Q: What does r²SCAN give for Sc₂SnN [No. 194]?
A: The magnetic moment is 0.00 μB per atom.

Task: estimate the r²SCAN+D4 result for Y₂O₂(CO₃) [No. 63].
Answer: magnetic moment 0.00 μB per atom

Q: What does r²SCAN+rVV10 give for CsScSn2O6 [Immm]?
A: The magnetic moment is 0.00 μB per atom.

Task: estimate the r²SCAN result for La₃Tl₄Ge [No. 140].
Answer: magnetic moment 0.00 μB per atom